[a calculation of effective masses (r2SCAN on HSE06's structure, without spin-orbit coupling)] CaAl2O4 in P21/m: average effective mass of holes = 1.27 m_e, DOS effective mass of electrons mde = 3.08 m_e, electron effective mass in the lightest direction = 0.96 m_e, maximum directional electron effective mass = 10.55 m_e, energy of the next band above the CBM at the same k-point, relative to the CBM = 1.15 eV, hole density-of-states effective mass = 3.01 m_e
[r2SCAN+rVV10] GeSiAs2O7 in No. 1: average volume per atom = 16 Å³/atom
[DFT (r2SCAN)] KSnAsS in P3m1: formation energy per atom = -0.6 eV/atom
[hybrid DFT (HSE06)] Ba2YAuO6 in Fm-3m: theoretical direct band gap = 3.39 eV